Computed values

MACE-MPA-0 (machine-learned potential) run on La8SiSb5Bi2 (Ibam), close pair finished: energy change ΔE on forming the pair from isolated defects = -0.035 eV
LAK run on disilicon dinitride oxide (Cmc21) finished: E_f = -1.85 eV per atom; vs lab value: formation enthalpy -887.5 kJ/mol (sinoite, 298.15 K)
WC run on ordered MoSe0.5S1.5, isolated sheet (remark: doubtful) finished: IP = 5.91 eV
BLYP run on ordered Hg0.25Zn0.75S0.75Se0.25 (R3m), neutral Se vacancy (next to 4 Zn), 48-atom cell, from the pure elements (remark: doubtful: it includes the strain energy of another functional's geometry) finished: formation enthalpy = 3.30 eV
PBEsol run on In5Sn2 (C2/m) finished: theoretical bandgap energy = 0.00 eV
r2SCAN+D3(BJ)-ATM run on BaTi2HfO6 (Pmn21), Y replacing Ba, 1 in 4 (remark: doubtful: it includes the strain energy of another functional's geometry) finished: ΔE_sub = -0.52 eV
r2SCAN run on BaFeRhP2 (I-4m2) finished: volume per atom = 18.9 Å3/atom
r2SCAN run on Sc4PdNi2Zn (R-3m), Mn substituting for Sc (next to 4 Ni, 1 Pd and 3 Zn), 1 in 16 finished: ΔE_sub = 0.77 eV